Computed values

m-HfO2(-111) surface with mixed hydroxylation, 2.3 bridging and 2.3 terminal OH per nm², reaction O-H* + Si2Cl6 → O-Si(SiCl3)Cl2* + HCl (first ligand exchange; SiCl3 = trichlorosilyl), surface cell area 1.31 nm² by r²SCAN+rVV10 (remark: this method missed its lab check on barriers; a higher saddle may lie on the way; the saddle may be that of another motion) => activation barrier (from an intermediate) 0.87 eV, transition-state energy (relative to the separated reactants) -1.37 eV, reverse barrier (from an intermediate) 1.56 eV, overall barrier (largest rise from any state to a later one, desorption included) 1.38 eV
CH3CHOH* dissociation to CH3CHO* + H* at the (111) surface of rhodium by rev-vdW-DF2 (remark: this method missed its lab check) => activation barrier from the adsorbed reactant 0.69 eV
wurtzite GaN (P63mc), B on Ga's site next to a vacancy of Ga, net spin 2 μB at charge +1 and 3 μB at charge 0 by DD-r²SCAN (remark: the same atoms are lower as another defect; may be a broken-symmetry spin state; the spin is unsure; such barriers missed their lab check, and real ones can be far lower) => classical capture barrier from the configuration-coordinate curves (hole capture at charge 0) 0.09 eV, Marcus capture barrier (hole capture at charge 0) 0.15 eV
gas-phase reaction V(O)H3 → V(O)H2 + H by CCSD(T)//PBE0-D3(BJ) (remark: not checked against measurements; a large T1 diagnostic) => bond dissociation enthalpy at 298 K 220.3 kJ/mol
AlB2-type MgB2 (P6/mmm) by r2SCAN => lattice constant a 3.0684 Å, lattice constant c 3.5112 Å [experiment: a = 3.086, c = 3.521 Å (hexagonal)]
CO adsorbed on a β-Si3N4(0001) surface terminated with 6.0 OH nm⁻² and 6.0 NH nm⁻², intact molecule, surface coverage 0.67 nm^-2 by r²SCAN+rVV10 (remark: the surface is metastable, as it has a lower form) => shortest nonbonded distance from adsorbate C to surface H 2.59 Å, largest change in C-O bond length on adsorption -0.002 Å
amorphous multicomponent oxide with In, Ga and Zn cations in a mole ratio of 5:1:3, Zn atom (bonded to 4 O; 3.30 Å from the defect) at an O vacancy holding one H (charge +1; as H on metal; the missing O was bonded to 2 In and 2 Zn; nearest metals Zn at 1.7 Å, In at 2.5 Å, In at 2.7 Å, Zn at 2.8 Å and Ga at 3.1 Å) by r2SCAN (remark: not checked against measurements; a learned potential made the glass; includes a lasting rearrangement of the glass; without the cell's charged background, about 0.2 eV higher per unit of positive charge; with the core hole its sign may differ) => initial-state Zn 1s binding-energy shift (relative to its element's mean in the defect-free film) 0.08 eV, initial-state Zn 1s binding-energy shift (relative to the same atom without the defect) -0.57 eV
amorphous multicomponent oxide with In, Ga and Zn cations in a mole ratio of 4:2:3, O atom (bonded to 1 In, 1 Ga and 1 Zn at 1.83 to 2.10 Å) (the higher in coupling of 2 such), defect-free quenched configuration #6 by r2SCAN (remark: such values missed their lab check; a learned potential made the glass) => quadrupole coupling C_Q of ¹⁷O 5.25 MHz, field-gradient asymmetry η 0.73
dissociation of adsorbed CH2C(N)NH2 into adsorbed CH2C(N)NH and H on the Ni/Si-terminated NiSi(111) surface by rev-vdW-DF2 (remark: the surface itself rearranges) => N-H distance in the transition state (breaking bond) 1.47 Å, magnitude of the transition state's imaginary frequency (rigid slab) 1353 cm-1, net Bader charge on the adsorbate in the transition state -1.86 e, zero-point correction to the forward barrier -0.18 eV
interstitial H in amorphous In-Ga-O with an In/Ga atomic ratio of 1/1, E_F at CBM, ½H2 as reference state, 180-atom structure no. 2 by HSE06 (remark: a learned potential made the glass; not checked against measurements) => formation energy at the most stable site (charge +1) -1.12 eV, formation energy at the most stable site (charge -1, counting only the hydride at -1) 1.02 eV
TiN(111), with a full layer of O in the places of the next N, after adsorbing 3.2 Cl per nm², 0.93 nm² cell by r²SCAN+rVV10 (remark: a rebuilt layer, which a real surface needn't reach) => mean Bader charge (added Cl bonded to 1 Ti) -0.54 e, mean Cl-Ti bond length (added Cl bonded to 1 Ti) 2.190 Å
clean (111)-oriented platinum surface, one impact of a neutral 4 eV Xe atom, projectile launched 45° from the normal, aimed to miss one top-layer platinum atom by 1.72 Å and another by 1.99 Å, 0 K substrate, taken when the projectile feels the strongest force by PBEsol on r²SCAN geometries (remark: not checked against measurements; one trajectory, not a mean) => potential energy (relative to the slab at rest and the projectile far away) 1.00 eV
reaction Ni(CH3NC(CH3)NCH2)(Me-amd)* → Ni(Me-amd)* + CH3NC(CH3)NCH2* on Al/Ni-terminated NiAl(110), Me-amd: N,N'-dimethylacetamidinate by harmonic transition-state theory on r²SCAN+rVV10//rev-vdW-DF2 (remark: the same calculation in rev-vdW-DF2 missed its lab check on barriers) => log10 of the forward rate constant in s⁻¹ (200 °C) 9.0, log10 of the forward rate constant in s⁻¹ (300 °C) 9.8, log10 of the forward rate constant in s⁻¹ (400 °C) 10.4, log10 of the backward rate constant in s⁻¹ (300 °C, per site at unit coverages) 8.5
reaction Mo(C2H4)(CO)5(g) + e⁻ → Mo(C2H4)(CO)4⁻(g) + CO⁺(g) + e⁻ by B2GP-PLYP-D3(BJ)//ωB97X-D3(BJ) (remark: not checked against measurements) => thermochemical threshold energy at 0 K 13.92 eV
CH2CNCH2* on Si-terminated CoSi2(111) by r²SCAN+rVV10//rev-vdW-DF2 (remark: the same calculation in rev-vdW-DF2 missed its lab check) => formation energy (against CH4(g), NH3(g) and H2(g)) 4.48 eV
gas-phase reaction SnH3(NEt2) → SnH3(NHEt) + C2H4 by CCSD(T)//PBE0-D3(BJ) (remark: not checked against measurements) => reaction enthalpy at 298 K 71.6 kJ/mol
substitutional Zr on the S site in freestanding 1T-ZrS2 monolayer by HSE06 (remark: the same atoms are lower as another defect; a charge is only barely stable; such values missed their lab check) => transition level above valence band (0/-1) 2.02 eV, transition level below conduction band (0/-1) 0.03 eV, transition level relative to the vacuum level (0/-1) -5.08 eV
(OH + H)/Si(100)-(2×1) at one pair per dimer with all OH along the same edge of the row, reaction O-H* + BCl3 → O-BCl2* + HCl (first ligand exchange), 1.18 nm² surface cell by HSE06-D3(BJ)//r²SCAN+rVV10 (remark: its k-points omit Γ, so the gap may be too wide) => lowest unoccupied level of the slab (after the step, with any gaseous product gone, relative to vacuum) -3.58 eV
Si3H8 adsorbed on Si-terminated PtSi(011) (axes b < a < c) by rev-vdW-DF2 => Si-H bond length within the adsorbate 1.50 Å, Si-Si bond length within the adsorbate 2.35 Å
Mo(111) with adsorbed SiH3Br by optB88-vdW//rev-vdW-DF2 (remark: the same calculation in rev-vdW-DF2 missed its lab check on binding energies) => harmonic free energy of adsorption at 10 Pa (200 °C) -0.88 eV, harmonic free energy of adsorption at 10 Pa (300 °C) -0.63 eV, harmonic free energy of adsorption at 10 Pa (400 °C) -0.40 eV
the reaction Ta(cyclo[CCHCHCHCH])(CO)4* → Ta(CO)4* + cyclo[CCHCHCHCH]* on Al-terminated Al3Ta(110) by RPBE//rev-vdW-DF2 => activation barrier from the adsorbed reactant 0.15 eV
polar o-phase (Pca21) Hf0.5Zr0.5O2 (111) film with 5 layers of metal ions and vacuum on both sides, bare slab strained biaxially to -1.5%, with c as the polar axis and Hf planes alternating with Zr planes by r²SCAN+rVV10 (remark: not checked against measurements) => spacing between cation layers 1 and 2 (counted from the polarization's positive face) 3.000 Å, spacing between cation layers 2 and 3 (counted from the polarization's positive face) 3.009 Å, spacing between cation layers 3 and 4 (counted from the polarization's positive face) 3.009 Å, spacing between cation layers 4 and 5 (counted from the polarization's positive face) 2.999 Å
amorphous multicomponent oxide with In, Ga and Zn cations in a mole ratio of 5:1:6, O atom (bonded to 4 Zn; 2.76 Å from the defect) at an O vacancy holding two H (charge +2; as one H on metal and a hydroxyl; the missing O was bonded to 1 In and 3 Zn; nearest metals Zn at 1.8 Å, In at 2.0 Å, Zn at 2.4 Å, Zn at 2.4 Å and In at 3.6 Å) by LAK on r²SCAN geometries (remark: such values missed their lab check; a learned potential made the glass; includes a lasting rearrangement of the glass) => quadrupole coupling C_Q of ¹⁷O 2.16 MHz
α-cristobalite SiO2(101) with 4.9 single silanols per nm², surface Si atom (bonded to 3 O, and to O of the adsorbate; 1.4 Å below the adsorbate-free surface's top heavy atom) beside adsorbed atomic O, coverage 0.61 per nm² by r²SCAN+rVV10 (remark: at best metastable, as a reacted form is lower; a bond of the surface opens) => shortest bond length Si-O 1.61 Å, longest bond length Si-O 1.63 Å, bond length Si-O (to the adsorbate) 1.66 Å